rev-vdW-DF2 predicts that Sn2PtSe6 in P-31m has a V/N of 25.0 Å³ per atom.
rSCAN gives neutral S<sub>Mo</sub> in a sheet of WMoS<sub>4</sub> (cell size N<sub>atoms</sub> = 24) an electron affinity χ of 5.04 eV.
r2SCAN+D3(BJ) predicts that Ca<sub>Y</sub> in yttrium(III) fluoride (YF<sub>3</sub>) in P-3c1, no. 165 (substituted fraction x = 1/6) has a M<sub>tot</sub> per cell of 0.999 μB and a max. atomic spin moment m<sub>s</sub> of 0.101 μB.
vdW-DF-C09 gives Sc<sub>3</sub>PdAg<sub>2</sub>(101) surface in P4/mmm, no. 123 (9.5 Å thick film) (remark: doubtful: it includes the strain energy of another functional's geometry) a surface formation energy of 1.81 J/m2.
GGA-PBEsol predicts that Ca<sub>5</sub>S<sub>4</sub>Se in C2/m, no. 12 has a ΔH<sub>f</sub> of -2.17 eV atom⁻¹.
AM05 gives W<sub>Mo</sub> (next to 6 Se) in a sheet of NbMo<sub>2</sub>Se<sub>4</sub>Te<sub>2</sub> (substituted fraction x = 1/6) (remark: doubtful: the cells may differ in a second way, such as a distortion that only some of them made, so their differences needn't come from the stated change) an electronic density of states near the Fermi level (within about 0.4 eV) of 0.564 states/eV per atom.
SOGGA gives neutral V<sub>Fe</sub> in Ta<sub>5</sub>Mo<sub>4</sub>Fe in P4/mmm, no. 123 (vs. pure elements, 40 atoms/cell) (remark: doubtful: it includes the strain energy of another functional's geometry) an E<sub>f</sub> of 2.62 eV.
r2SCAN+rVV10 gives Ca<sub>3</sub>Ir<sub>2</sub>Si<sub>4</sub> in C2/m, no. 12 an electronic density of states near the Fermi level (within about 0.4 eV) of 0.388 states/eV per atom.
r2SCAN+D3(BJ) gives a neutral Te vacancy (site 4 of 5) in MgCd5STe5 in P3m1 (36-atom cell, from the pure elements) (remark: doubtful: it includes the strain energy of another functional's geometry) an E<sub>f</sub> of 3.14 eV.
GGA-PBEsol predicts that Y<sub>2</sub>LuSc<sub>3</sub>Pd<sub>6</sub> in Immm, no. 71 has a V/N of 18.9 Å³ per atom.
r²SCAN gives HfVCo<sub>4</sub> in F-43m, no. 216 an electronic density of states near the Fermi level (within about 0.4 eV) of 1.011 states/eV per atom, an electron spin polarization in an energy window around E<sub>F</sub> of -22.95 % and a max. atomic spin moment m<sub>s</sub> of 1.658 μB.
vdW-DF3-opt2 predicts that Ga<sub>3</sub>Al<sub>2</sub>P<sub>3</sub>Sb<sub>2</sub> in R3m, no. 160 (remark: doubtful: it includes the strain energy of another functional's geometry) has a ΔH<sub>f</sub> of -0.28 eV atom⁻¹.
MS0 gives W<sub>Cr</sub> (12-fold site) in Cr<sub>23</sub>C<sub>6</sub> in Fm-3m, no. 225 (substituted fraction x = 1/23) a substitutional energy of 0.62 eV.
HSE gives BaRh<sub>2</sub>Zn(10-10) surface in R-3m, no. 166 (7.7 Å thick film) a calculated bandgap energy of 0.00 eV.
rVV10 predicts that Bi<sub>As</sub> (3-fold site) in diarsenic tritelluride (As<sub>2</sub>Te<sub>3</sub>) in P-1, no. 2 (substituted fraction x = 1/20) has a substitutional energy of -0.41 eV.
r²SCAN gives Pb<sub>Sn</sub> in Ca<sub>5</sub>Sn<sub>2</sub>Sb in Fmmm, no. 69 (substituted fraction x = 1/8) a lattice parameter along the a axis of 11.54 Å, a b lattice parameter of 11.53 Å, a lattice parameter c of 15.08 Å, an average bond length at the dopant site (9 nearest neighbors) of 3.224 Å and a volumetric strain based on volume per atom of 0.248 %.
r2SCAN+D3(BJ)+SOC gives BaPtGa<sub>3</sub>(100) surface in I4mm, no. 107 (8.9 Å thick film) a work function φ of 3.52 eV.
r2SCAN+rVV10 gives the (100) surface of CoPt2Ni in I4/mmm (7.5 Å film) an electronic density of states near the Fermi level (within about 0.2 eV) of 0.938 states/eV per atom, an electron spin polarization in an energy window around E<sub>F</sub> of -58.13 % and a max. atomic spin moment m<sub>s</sub> of 2.300 μB.
PET-OMat-S+D3(BJ) (machine-learned potential) predicts that the (010) surface of InGaAlP3 in Cc (17.8 Å film) has a surface formation energy of 1.02 J/m2.
GGA-PBEsol predicts that CoIn<sub>8</sub>(10-10) surface in P-62m, no. 189 (13.5 Å thick film) has an electronic density of states near the Fermi level (within about 0.2 eV) of 0.604 states/eV per atom.
r²SCAN gives Cu<sub>2</sub>AgNi<sub>3</sub>O<sub>6</sub> in C2/m, no. 12 a calculated bandgap energy of 0.00 eV.
PET-MAD-S 1.6 (machine-learned potential) predicts that Sr4Cu4Si3Ge5 in Cm has a θ<sub>D</sub>^el of 324.6 K.
GGA-PBEsol gives YLu3S3O4 in Amm2 a V/N of 15.8 Å³ per atom.
rev-vdW-DF2 predicts that a sheet of Li2HfBr6 in P-31m (1 layer) has a calculated bandgap energy of 3.27 eV.